Cd4Se2STe (#25), +3% uniaxial strain along [100] | DFT-r2SCAN | m_e*: 0.10 m_0
GeSi2 (C2/m), +3% biaxial strain in the (001) plane | Tersoff (force field) | atomic volume: 21.6 Å³ per atom
YScInN3 (P3m1) | GW (G0W0 from LDA) | calculated electronic band gap: 2.19 eV
GeSi2O6 (#21), +3% uniaxial strain along [001] | DFT-PBE (remark: doubtful) | reciprocal of the direction-averaged inverse hole effective mass: 2.386 m_0
C54 titanium digermanide | DFT-PBEsol | enthalpy of formation: -0.53 eV atom⁻¹
delafossite cuprous aluminate (#166) | DFT (LDA) | enthalpy of formation: -2.42 eV atom⁻¹
SnAs2S4 (#62) | PET-MAD-S 1.6 (machine-learned potential) | lowest zone-center optical phonon frequency (negative if imaginary): 13.90 cm^-1
LiAsF6 (R-3), -0.8% biaxial strain in the (0001) plane | DFT-r2SCAN (remark: doubtful: two programs disagree under PBEsol) | atomic volume: 11.1 Å³ per atom
SnGeSeTe (#26), -1% biaxial strain in the (100) plane | mBJ | calculated lowest direct bandgap: 0.896 eV
Al2B3N2P3 (#8) | DFT (LDA) | length of lattice vector a: 19.31 Å | length of lattice vector b: 3.004 Å | unit cell dimension c: 4.096 Å | volumetric mass density: 2.957 g/cm³ | mean NN distance: 1.764 Å | interaxial angle β in the conventional cell: 101.4 degrees
MgN2 (I4/mmm) | DFT-PBEsol | density of states N(E) averaged over approximately E_F ± 0.2 eV: 0.509 states/eV per atom | mean magnitude of the group velocity on the Fermi surface: 4.273 10⁵ m/s
Cd-Pt compound CdPt7 (#225) | DFT-PBEsol (remark: doubtful) | density of states N(E) averaged over approximately E_F ± 0.2 eV: 1.095 states/eV per atom
TiP-type hafnium phosphide | DFT-PBEsol | enthalpy of formation: -1.37 eV atom⁻¹
Pb4SSeTe2 (#25), -1.6% biaxial strain in the (010) plane | DFT-r2SCAN | length of lattice vector a: 4.368 Å | length of lattice vector b: 6.377 Å | unit cell dimension c: 8.773 Å | volumetric mass density: 8.120 g/cm³ | mean NN distance: 3.038 Å | shortest Se nearest-neighbour distance: 3.008 Å
Ni-Pt-Cu compound NiPtCu6 (#225) | DFT-PBE | atomic volume: 12.4 Å³ per atom
triclinic Al11Mn4 | DFT-PBE | longest Al–neighbour distance in the first coordination sphere: 2.991 Å
InB7N8 (Amm2) | rev-vdW-DF2 (remark: doubtful) | reciprocal of the direction-averaged inverse hole effective mass: 1.046 m_0
GeSi3C3Sn (#8), +0.75% biaxial strain in the (001) plane | DFT-r2SCAN | length of lattice vector a: 12.82 Å | length of lattice vector b: 3.381 Å | unit cell dimension c: 5.916 Å | volumetric mass density: 4.556 g/cm³ | mean NN distance: 1.981 Å | shortest Si nearest-neighbour distance: 1.886 Å
Ba-Ca compound Ba3Ca (#221) | DFT (LDA) (remark: doubtful: it includes the strain energy of another functional's geometry) | energy difference ΔE with respect to the P63/mmc phase: 18.12 meV atom⁻¹
lithium niobium oxide (Li2Nb4O11) (#12) | DFT-PBEsol (remark: doubtful) | m_e*: 1.37 m_0
TiSi3C3Sn (#156) | DFT (LDA) | magnetic moment per atom: 0.00 Bohr magnetons per atom
TiCr3Al2C2 (P3m1) | DFT-PBEsol | calculated electronic band gap: 0.00 eV
La-Pd-Ga compound LaPdGa2 (#65) | PET-OMAD-S (machine-learned potential) | atomic volume: 20.7 Å³ per atom
Be4AgZn (F-43m) | r2SCAN+D3(BJ) | density of states N(E) averaged over approximately E_F ± 0.2 eV: 0.143 states/eV per atom
Ir-Rh-Ni-Al compound Ir2RhNiAl4 (#99), +2.25% biaxial strain in the (001) plane | SevenNet-0 (machine-learned potential) | energy relative to the unstrained structure: 8.107 meV atom⁻¹ | mean in-plane normal stress in the tension-positive convention: 4.605 GPa
Ti3SnO8 (C2/m) | GFN1-xTB (tight binding) | atomic volume: 9.2 Å³ per atom
hafnium titanium oxide (HfTi3O8) (#12), -1% biaxial strain in the (100) plane | DFT-PBEsol | longest Ti–neighbour distance in the first coordination sphere: 2.016 Å | strain perpendicular to the (100) plane: 1.293 %
HfWCSn (#160) | DFT-PBE (remark: doubtful: it includes the strain energy of another functional's geometry) | enthalpy of formation: -0.25 eV atom⁻¹
L12 Zn3Mn | LDA (VWN) (remark: not the ground state) | magnetic moment per atom: 0.63 Bohr magnetons per atom
LaH2F (#191), -3% uniaxial strain along [11-20], other dimensions held | WC | calculated lowest direct bandgap: 2.176 eV
SnGeSi4N8 (#6), +3% uniaxial strain along [001] | DFT-PBEsol | longest N–neighbour distance in the first coordination sphere: 2.006 Å | ⟨ε_⊥⟩: -0.766 %
barium titanium tin oxide (Ba3Ti2SnO9) (#38) | MACE-MPA-0 (machine-learned potential) | enthalpy of formation: -2.92 eV atom⁻¹